Computed values

| Crystal | Symmetry | Case | Method | Remark | Result |
|---|---|---|---|---|---|
| rhombohedral AlF3 | - | point defect S_F | HSE | an unsure finite-size correction; the carriers may be the host's own; a charge may not be stable; the host's gap may be too narrow; not checked against measurements | transition level ε(5+/4+) measured from the VBM 1.18 eV; transition level ε(5+/4+) measured down from the CBM 9.35 eV |
| ordered In0.75Al0.25As | P-43m, no. 215 | point defect Si_Al, alloy with an ordered atomic arrangement | DD-RSH-CAM + a hydrogenic model with r2SCAN's band mass | spin-orbit coupling matters here, and is left out; this method missed its lab check | transition level ε(+/0) measured from the VBM 1.15 eV; transition level ε(+/0) measured down from the CBM 0.00 eV |
| Zn_Mo in free-standing monolayer 2H-MoSe2 | - | - | HSE | such values missed their lab check | transition level ε(−/2−) measured from the VBM 2.05 eV; transition level ε(−/2−) measured down from the CBM -0.07 eV; (-1/-2) charge transition level relative to the vacuum level -3.68 eV |
| monoclinic HfO2 | P21/c, no. 14 | Si_Hf–V_O complex, ground-state structure at each charge state q | r²SCAN | not checked against measurements | transition level ε(0/−) measured from the VBM 3.68 eV; rate of change with pressure of ET − EV for the (0/-1) level 11 meV/GPa; linear pressure coefficient of E_CBM − ε(0/-1) -6 meV/GPa |
| beta-Si3N4 | P63/m | Sb on N's site, on the N site with 3 Si neighbours at a mean 1.74 Å, net spin 0 μB at charge +4 and 1 μB at charge +3 | r²SCAN | it has rearranged away from the named sites; an unsure charge correction; one charge would lose its carrier to a band; this method missed its lab check | transition level ε(4+/3+) measured from the VBM -0.52 eV; transition level ε(4+/3+) measured down from the CBM 5.51 eV |
| hexagonal La2O3 | P-3m1 | F on O's site next to Si on La's site, in its lowest form at each charge | HSE | its two charges lie on unlike sites or axes; not checked against measurements | transition level ε(2+/0) measured from the VBM 4.60 eV; rate of change with pressure of ET − EV for the (+2/0) level 13 meV/GPa; linear pressure coefficient of E_CBM − ε(+2/0) -8 meV/GPa |
| zirconium atom replacing tungsten next to a missing sulfur atom in a free-standing 2H-WS2 monolayer | - | - | HSE | such values missed their lab check | transition level ε(0/−) measured from the VBM 0.86 eV; transition level ε(0/−) measured down from the CBM 1.51 eV; (0/-1) charge transition level relative to the vacuum level -5.26 eV; transition level ε(−/2−) measured from the VBM 1.81 eV; transition level ε(−/2−) measured down from the CBM 0.55 eV; (-1/-2) charge transition level relative to the vacuum level -4.30 eV |
| 4H-SiC | P63mc | interstitial W, net spin 0 μB at charge +2 and 1 μB at charge +1 | HISS | this method missed its lab check | transition level ε(2+/+) measured from the VBM 1.48 eV; transition level ε(2+/+) measured down from the CBM 2.20 eV |
| beta-Ga2O3 | C2/m, no. 12 | Li_Ga–V_O complex, ground-state structure at each charge state q | HSE | not checked against measurements | transition level ε(2+/+) measured from the VBM 0.64 eV; rate of change with pressure of ET − EV for the (+2/+1) level -14 meV/GPa; linear pressure coefficient of E_CBM − ε(+2/+1) 60 meV/GPa |
| oxygen interstitial defect in a-In-Ga-O, In/Ga = 2/1 | - | site whose q = 0 relaxed structure is a peroxide, cation distances 1.96 Å (Ga) and 2.23 Å (Ga) for one O, 1.96 Å (Ga) and 2.28 Å (In) for the other | HSE | a learned potential made the glass; not checked against measurements, and a related check on crystals missed; one site in one model | transition level ε(0/2−) measured from the VBM 1.70 eV |
| monoclinic ZrO2 | - | point defect F_i, spin-polarized, total moment 2 μB at charge state +1 and 1 μB at charge state 0, not the lowest-energy structure but a metastable one at charge state 0 | DD-r2SCAN | the same atoms are lower as another defect; the host itself traps this carrier about as well | transition level ε(+/0) measured from the VBM 1.08 eV; transition level ε(+/0) measured down from the CBM 4.93 eV |
| B3 AlAs | - | point defect Sn_Al | DD-RSH-CAM | a lower state may be missing; a charge may not be stable; this method missed its lab check | transition level ε(0/−) measured from the VBM 2.22 eV; transition level ε(0/−) measured down from the CBM 0.02 eV |